compound	system	functional	remark	result
chlorine-exchanged hydroxylated α-Al2O3(0001) (15.3 bridging OH nm⁻², 10.2 nm⁻² of them replaced by Cl)	reaction OH(surface) + HCl(g) → Cl(surface) + H2O(g), 1.37 nm² cell	rev-vdW-DF2//r²SCAN+rVV10	not checked against measurements; a rebuilt layer, which a real surface needn't reach	average reaction energy from zero to this coverage 0.34 eV; mean reaction energy between 5.1 nm⁻² and this coverage 0.42 eV
hydroxylated m-HfO2(-111) (2.3 terminal and 2.3 bridging OH nm⁻²) after exchange of 4.6 OH nm⁻² for F	reaction OH(surface) + 1/2 F2(g) → F(surface) + 1/2 O2(g) + 1/2 H2(g), 1.31 nm² cell	rev-vdW-DF2//r²SCAN+rVV10	not checked against measurements	average reaction energy from zero to this coverage -0.68 eV
O-covered Ru(10-10) at a coverage of 26.2 O atoms/nm², starting from the clean surface	reaction H2O(g) → O(surface) + H2(g), 0.92 nm² cell	RPBE//r²SCAN+rVV10	r2SCAN+rVV10 missed its lab check; a rebuilt layer, which a real surface needn't reach; r2SCAN+rVV10's magnetism here may be an artefact	average reaction energy from zero to this coverage 1.10 eV
hydroxylated monoclinic ZrO2(-111) with 4.5 μ-OH per nm², after adsorbing 6.0 HF/nm²	reaction HF(g) → HF(surface, split or whole), 1.33 nm² cell	HSE06//r²SCAN+rVV10	not checked against measurements; a rebuilt layer, which a real surface needn't reach	average reaction energy from zero to this coverage -1.35 eV; mean reaction energy between 4.5 nm⁻² and this coverage -0.61 eV
(2×1)-reconstructed Si(100) carrying one H on every dimer atom and 0.8 adsorbed HCl/nm²	reaction HCl(g) → HCl(surface, split or whole), 1.18 nm² cell	r²SCAN+rVV10	this method missed its lab check on metals; a rebuilt layer, which a real surface needn't reach	average reaction energy from zero to this coverage -1.05 eV
I-covered Cu(110) at a coverage of 8.4 I atoms/nm², starting from the clean surface	reaction I(g) → I(surface), 0.72 nm² cell	RPBE//r²SCAN+rVV10	r2SCAN+rVV10 missed its lab check; a rebuilt layer, which a real surface needn't reach	average reaction energy from zero to this coverage -1.84 eV
initially bare Mo(100), after adsorbing 10.1 Cl per nm²	reaction HCl(g) → Cl(surface) + 1/2 H2(g), 0.79 nm² cell	RPBE//r²SCAN+rVV10	r2SCAN+rVV10 missed its lab check; r2SCAN+rVV10's magnetism here may be an artefact	average reaction energy from zero to this coverage -1.38 eV
initially bare Al(111), after adsorbing 10.9 S per nm²	reaction 1/2 S2(g) → S(surface), 0.83 nm² cell	rev-vdW-DF2//r²SCAN+rVV10	r2SCAN+rVV10 missed its lab check; a rebuilt layer, which a real surface needn't reach	average reaction energy from zero to this coverage -2.55 eV; mean reaction energy between 7.3 nm⁻² and this coverage -2.65 eV
AlN(10-10), with one OH on each top Al and one H on each top N, after replacing 4.3 OH per nm² by F	reaction OH(surface) + 1/2 F2(g) → F(surface) + 1/2 O2(g) + 1/2 H2(g), 0.93 nm² cell	r²SCAN+rVV10	not checked against measurements; the starting surface has a lower form	average reaction energy from zero to this coverage -0.79 eV
rearranged form of bare β-Si3N4(0001), after replacing 2.7 N per nm² by 3 F each	reaction N(surface) + 3/2 F2(g) → 3 F(surface) + 1/2 N2(g), 1.50 nm² cell	r²SCAN+rVV10	not checked against measurements; a rebuilt layer, which a real surface needn't reach; its edge-sharing tetrahedra may be unusually reactive; this coverage is unstable against its neighbours, or a lower structure was missed	average reaction energy from zero to this coverage -15.08 eV
chlorine-terminated (100) surface of Si0.5Ge0.5 in the 2×1 reconstruction, each dimer atom singly capped, following adsorption of 1.6 oxygen atoms per square nanometer	reaction O(g) → O(surface), 1.23 nm² cell	RPBE//r²SCAN+rVV10	r2SCAN+rVV10 missed its lab check on metals; a rebuilt layer, which a real surface needn't reach; one random arrangement of the alloy	average reaction energy from zero to this coverage -5.89 eV